| Formula | Space group | Case | Functional | Remark | Result | measured |
|---|---|---|---|---|---|---|
| MnSnNi6 | Fm-3m | - | OFR2 | - | net magnetic moment μ 0.68 Bohr magnetons per atom | - |
| orthorhombic FeCl4 | Cmmm | neutral Cl-site vacancy (V_Cl) (2-fold site), supercell of 40 atoms | r2SCAN+rVV10 | doubtful: the moment doesn't fit the electron count, so bands are partly filled on this k-mesh | total spin magnetic moment of the cell 2.142 Bohr magnetons; maximum atom-resolved spin moment 3.581 Bohr magnetons | - |
| orthorhombic AgRuO3 | Pmmm | neutral native O interstitial (O_i), supercell of 30 atoms | DFT (r2SCAN) | - | max. displacement of host atoms 0.737 angstrom | - |
| Nb | P63/mmc | (10-10) surface, 9.4 Å film | EAM (force field) | - | γ_surf 1.61 J/m² | Nb (Im-3m): mean surface energy 2.1 J/m² (high temperature, printed temperature unit doubtful) |
| SrCa2Zn2 | C2/m | Na substituting for Sr, 1 in 5 | vdW-DF2 | doubtful: it includes the strain energy of another functional's geometry | substitution energy E_sub 0.28 eV | - |
| trigonal PtSSe | P3m1 | neutral antisite S on the Se sublattice (S_Se) (site 2 of 4), supercell of 36 atoms | rev-vdW-DF2 | - | DOS near EF (about ±0.4 eV) 0.235 states/eV per atom | - |
| tetragonal SnSr2BaO | P4/mmm | - | DFT (r2SCAN) | - | bulk elastic modulus 46 GPa | - |
| A15 Ti3Ir | Pm-3n | Zn substituting for Ir, 1 in 8 | DFT (r2SCAN) | - | substitution energy E_sub 1.83 eV | - |
| monoclinic PbGeI4 | C2/m | - | r2SCAN+rVV10 | - | ΔEf -0.78 eV/atom | - |
| trigonal Na2RbCs3As2 (11-20) surface | P3m1 | 10.8 Å thick film | WC | - | VBM depth below vacuum 1.67 eV | - |
| Zr3Te | - | (110) film, around 10 angstroms thick, outermost tellurium swapped out for selenium | DFT (LDA) | - | DOS near EF (about ±0.2 eV) 1.219 states/eV per atom | - |
| Fe3Co2Pt4 | C2/m | - | DFT (PBEsol) | - | DOS near EF (about ±0.2 eV) 0.827 states/eV per atom; spin polarization near EF -47.97 %; maximum atom-resolved spin moment 2.958 Bohr magnetons | - |
| orthorhombic GaNi2AgF8 | Cmmm | neutral Ni-site vacancy (V_Ni), supercell of 24 atoms | rMS-RPBEl | - | total spin magnetic moment of the cell 4.005 Bohr magnetons; maximum atom-resolved spin moment 1.735 Bohr magnetons | - |
| Ag2SnSbTe4 | P2/m | - | DFT (r2SCAN) | - | cell length a 7.406 angstrom; b 4.305 angstrom; lattice parameter c 7.470 angstrom | - |
| Mo2S2SeTe | - | sheet | DFT (LDA) | doubtful | VBM depth below vacuum 5.22 eV | - |
| hexagonal CuAu5 (10-10) surface | P-62m | 17.0 Å thick film | hybrid DFT (HSE06) | - | calculated band gap 0.00 eV | - |
| WCoNi2 | I4/mmm | - | DFT (r2SCAN) | - | ΔEf 0.04 eV/atom | - |
| tetragonal PdLaGeP (100) surface | P4/nmm | 10.4 Å thick film | DFT (PBEsol) | - | DOS near EF (about ±0.2 eV) 0.582 states/eV per atom | - |
| rhombohedral SnGa2MgO6 | R3 | - | DFT (LDA) | - | calculated largest energy gap near the Fermi level 2.425 eV; calculated gap between the highest occupied and lowest unoccupied levels 2.425 eV | - |
| In2Ga3Al3As8 | R3m | - | hybrid DFT (HSE06) | - | calculated largest energy gap near the Fermi level 1.081 eV; calculated gap between the highest occupied and lowest unoccupied levels 1.081 eV | - |
| monoclinic CrCsP2S7 | C2 | - | M11 | - | calculated largest energy gap near the Fermi level 7.514 eV; calculated gap between the highest occupied and lowest unoccupied levels 7.514 eV; maximum atom-resolved spin moment 3.119 Bohr magnetons | - |
| tetragonal Tl6SI4 | P4/mnc | - | DD-r2SCANH | - | calculated largest energy gap near the Fermi level 2.698 eV; calculated gap between the highest occupied and lowest unoccupied levels 2.698 eV | band gap 2.1 eV |
| cubic AlGa6InN8 | F-43m | - | hybrid DFT (HSE06) | - | calculated largest energy gap near the Fermi level 2.685 eV; calculated gap between the highest occupied and lowest unoccupied levels 2.685 eV | - |
| tetragonal PbCa (101) surface | P4/mmm | 11.2 Å thick film | PET-OMat-S (machine-learned potential) | - | γ_surf 0.47 J/m² | - |
| Na2AgP | Cmcm | Ca substituting for Na, 1 in 16 | PBEsol+D3(BJ) | doubtful: it includes the strain energy of another functional's geometry | substitution energy E_sub -0.76 eV | - |
| hexagonal Ti4C2AsP (11-20) surface | P-6m2 | 4.7 Å thick film | r2SCAN+SOC | - | WF 4.09 eV | - |
| RbKNaSb | F-43m | - | DFT (r2SCAN) | - | ΔEf -0.55 eV/atom | - |
| CuGa5Te8 | C2 | neutral Te vacancy (site 3 of 4), 42-atom cell | hybrid DFT (HSE06) | - | calculated largest energy gap near the Fermi level 0.951 eV; calculated gap between the highest occupied and lowest unoccupied levels 0.951 eV | - |
| AlB2-type YSi2 | - | Li substituting for Si (Li_Si), x_Li = 6.25% | DFT (r2SCAN) | doubtful: the k-mesh, or the interpolation on it, may be too coarse | mean dopant–neighbour distance over the 3 closest atoms 2.355 angstrom | - |
| tetragonal NiGe (001) surface | P4/nmm | 19.2 Å thick film | r2SCAN+rVV10 | - | WF 4.82 eV | - |
| hexagonal Sc4C2SSe | P-6m2 | N substituting for C (N_C), on 1 of 8 sublattice sites | DFT (r2SCAN) | - | cell length a 3.468 angstrom; lattice parameter c 12.07 angstrom; mean dopant–neighbour distance over the 6 closest atoms 2.344 angstrom; change in average atomic volume -0.872 % | - |
| trigonal HgCdMg2Se4 (11-20) surface | P3m1 | 8.6 Å thick film | DFT (LDA) | - | CBM depth below vacuum 4.52 eV | - |